Simulation summary

TM gives a nanosheet of α-RuI3 (R-3, No. 148) (2 layers) an E_vac − E_F of 5.36 eV.
hybrid DFT (HSE06) gives the tetragonal Rh3YP (100) surface (I4mm, No. 107) (3.9 Å film) an E_vac − E_F of 4.13 eV.
DFT (r2SCAN) predicts that a thin film exposing the (001) face of InAgSr3 (about 11 Å thick ({110} on the underlying tetragonal axes), with Tl for the outermost In) has an E_vac − E_F of 2.91 eV.
DFT (r2SCAN) gives the (11-20) surface of ScS (P63/mmc) (9.0 Å film) an E_vac − E_F of 2.82 eV.
DFT-LDA gives the (100) surface of CoGaGe (P4/nmm) (9.8 Å film) an E_vac − E_F of 4.90 eV.
DFT (r2SCAN) gives the (110) surface of ZrRuIrAl (F-43m) (4.4 Å film) (remark: doubtful) an E_vac − E_F of 4.21 eV.
DFT (PBEsol) gives the tetragonal In3Pd2 (100) surface (P4/mbm, No. 127) (3.6 Å film) an E_vac − E_F of 4.35 eV.
HSE03 gives the (11-20) surface of Ir3Pt (R-3m) (8.2 Å film) an E_vac − E_F of 5.03 eV.
hybrid DFT (HSE06) gives a nanosheet of monoclinic PtCoSe4 (P2/m, No. 10) (3 layers) an E_vac − E_F of 5.94 eV.
hybrid DFT (HSE06) predicts that the orthorhombic Ni3Co (100) surface (Imm2, No. 44) (4.9 Å film) (remark: doubtful: the run may have ended in a false, metastable or unconverged electronic or spin state) has an E_vac − E_F of 4.17 eV.
hybrid DFT (HSE06) predicts that the hexagonal SnTiZr (10-10) surface (P-62m, No. 189) (19.3 Å film) has an E_vac − E_F of 3.74 eV.
DFT (PBEsol) gives a thin film exposing the (100) face of Ni2Co3Fe2 (about 8 Å thick (on the ordered crystal's own axes), with Mn for the outermost Fe) an E_vac − E_F of 4.07 eV.
hybrid DFT (HSE06) gives the orthorhombic InTiHf3 (001) surface (Cmcm, No. 63) (8.7 Å film) an E_vac − E_F of 3.98 eV.
DFT (PBEsol) predicts that the orthorhombic Ru6Ti5As (001) surface (Immm, No. 71) (12.9 Å film) has an E_vac − E_F of 4.66 eV.
BEEF-vdW predicts that a thin film exposing the (100) face of Ga2Mo2Hf (about 10 Å thick (on the ordered crystal's own axes), with In for the outermost Ga) has an E_vac − E_F of 4.54 eV.
DFT (PBEsol) gives the tetragonal SnNi2Hf2 (100) surface (P42/mnm, No. 136) (14.0 Å film) an E_vac − E_F of 3.90 eV.
DFT (r2SCAN) predicts that the tetragonal Hf2Sb (001) surface (I4/mmm, No. 139) (4.7 Å film) has an E_vac − E_F of 3.53 eV.
SOGGA gives the hexagonal GaHf6P2 (10-10) surface (P-62m, No. 189) (6.2 Å film) an E_vac − E_F of 3.81 eV.
HSE03 gives the tetragonal AlRh2Ta (110) surface (P4/mmm, No. 123) (8.1 Å film) an E_vac − E_F of 4.60 eV.
OFR2 predicts that the orthorhombic NiVGe (001) surface (Pnma, No. 62) (7.0 Å film) has an E_vac − E_F of 4.44 eV.
DFT (r2SCAN) predicts that the monoclinic IrV9 (010) surface (C2/m, No. 12) (6.3 Å film) has an E_vac − E_F of 4.86 eV.
DFT (PBEsol) gives the cubic GaAgAuSc (110) surface (F-43m, No. 216) (4.6 Å film) an E_vac − E_F of 4.13 eV.
r2SCAN+rVV10 gives the (101) surface of Hf4NiAl (P4/mcc) (8.1 Å film) an E_vac − E_F of 3.84 eV.
DFT (r2SCAN) predicts that a thin film exposing the (110) face of Pd2Nb (about 9 Å thick, with Ti for the outermost Nb) has an E_vac − E_F of 4.49 eV.